Calculated properties

* (0 1 0) Na2CoSnO4 surface [#12], thickness t = 7.9 Å: PBE surface energy per unit area 0.82 J m⁻²
* (10-10) Ga5AlN6 surface [#157], thickness t = 4.8 Å: r2SCAN (remark: doubtful: it includes the strain energy of another functional's geometry) surface energy per unit area 2.13 J m⁻²
* molybdenum diphosphide (MoP2) [#12], (1 0 0) slab, thickness t = 7.4 Å: PBEsol surface energy per unit area 1.74 J m⁻²
* cesium tetrabromoaluminate (CsAlBr4) [#62], (0 0 1) slab, thickness t = 15.4 Å: PBE surface energy per unit area 0.03 J m⁻²
* (1 0 0) Ti2GeSi3 surface [#5], thickness t = 4.2 Å: PBEsol surface energy per unit area 1.75 J m⁻²
* (0 0 1) Mo3Ge2Si4 surface [#12], thickness t = 6.2 Å: PET-OMat-S (machine-learned potential) surface energy per unit area 1.69 J m⁻²
* (0 0 1) MgAl surface [#227], thickness t = 8.5 Å: PBEsol surface energy per unit area 0.92 J m⁻²
* (1 0 0) Cu5Al surface [#12], thickness t = 19.0 Å: PBE surface energy per unit area 1.35 J m⁻²
* (1 0 0) Co2NiSi6 surface [#71], thickness t = 5.7 Å: PET-MAD-S 1.6 (machine-learned potential) surface energy per unit area 1.80 J m⁻²
* (10-10) AgCu2 surface [#164], thickness t = 7.0 Å: PET-OMat-S (machine-learned potential) surface energy per unit area 1.11 J m⁻²
* CaF2 [Pnma], (010) surface, 5.3 Å film: SevenNet-l3i5 (machine-learned potential) surface energy per unit area 0.51 J m⁻² [observed: CaF2 (phase not stated): surface energy 0.45 J/m² (78 K)]
* rock-salt PbSe [Fm-3m], (110) surface, 4.4 Å film: rSCAN (remark: doubtful: it includes the strain energy of another functional's geometry) surface energy per unit area 0.24 J m⁻²
* (0 1 0) In3GaSb4 surface [#8], thickness t = 9.2 Å: PET-MAD-S 1.6 (machine-learned potential) surface energy per unit area 0.47 J m⁻²
* (1 0 0) FeAlF5 surface [#71], thickness t = 5.4 Å: PBEsol surface energy per unit area 0.74 J m⁻²
* HZO (HfZrO4) [#7], (0 1 0) slab, thickness t = 10.1 Å: SevenNet-0 (machine-learned potential) surface energy per unit area 1.47 J m⁻²
* PdPtS2 [P2/m], (100) surface, 15.3 Å film: PBEsol (remark: doubtful: it includes the strain energy of another functional's geometry) surface energy per unit area 0.70 J m⁻²
* (1 1 0) RuIrSi2 surface [#123], thickness t = 10.5 Å: PBEsol surface energy per unit area 0.84 J m⁻²
* (0001) Pt2Ga3 surface [#164], thickness t = 10.4 Å: MACE-MPA-0 (machine-learned potential) surface energy per unit area 0.92 J m⁻²
* manganese disulfide (MnS2) [#227], (0 0 1) slab, thickness t = 7.0 Å: PET-OMat-S (machine-learned potential) surface energy per unit area 0.45 J m⁻²
* (0 0 1) MgZnO2 surface [#141], thickness t = 8.5 Å: LDA (remark: doubtful: it includes the strain energy of another functional's geometry) surface energy per unit area 1.24 J m⁻²
* MnP-type NiSi [Pnma], (100) surface, 5.2 Å film: revPBE (remark: doubtful: it includes the strain energy of another functional's geometry) surface energy per unit area 2.05 J m⁻²
* (10-10) AuCuSn2 surface [#164], thickness t = 11.2 Å: SevenNet-0 (machine-learned potential) surface energy per unit area 0.39 J m⁻²
* (0 1 0) LiAg3Pd2H4 surface [#38], thickness t = 6.9 Å: r2SCAN (remark: doubtful: it includes the strain energy of another functional's geometry) surface energy per unit area 0.65 J m⁻²
* manganese aluminum (MnAl) [#123], (1 1 0) slab, thickness t = 7.7 Å: PET-OMat-S (machine-learned potential) surface energy per unit area 1.82 J m⁻²
* niobium arsenide (NbAs) [#109], (1 0 0) slab, thickness t = 3.5 Å: PET-OMat-S (machine-learned potential) surface energy per unit area 1.70 J m⁻²
* (0 1 0) Ga2AlAs3 surface [#44], thickness t = 12.1 Å: PBE+D3(BJ) (remark: doubtful: it includes the strain energy of another functional's geometry) surface energy per unit area 0.79 J m⁻²
* Mn2CoPd [P4/mmm], (110) surface, 4.1 Å film: r2SCAN (remark: doubtful: it includes the strain energy of another functional's geometry) surface energy per unit area 2.00 J m⁻²
* strontium chloride (SrCl2) [#58], (1 0 0) slab, thickness t = 16.5 Å: BLYP (remark: doubtful: it includes the strain energy of another functional's geometry) surface energy per unit area 0.21 J m⁻²
* CdHgSSe [P3m1], (11-20) surface, 8.6 Å film: PBE surface energy per unit area 0.18 J m⁻²
* sodium bismuth sulfide (NaBiS2) [#166], (11-20) slab, thickness t = 8.1 Å: r2SCAN surface energy per unit area 0.41 J m⁻²
* (11-20) SnSiC2 surface [#160], thickness t = 5.0 Å: PET-OMat-S (machine-learned potential) surface energy per unit area 1.76 J m⁻²
* Heusler TiRu2Al [Fm-3m], (110) surface, 6.4 Å film: optB88-vdW (remark: doubtful: it includes the strain energy of another functional's geometry) surface energy per unit area 2.53 J m⁻²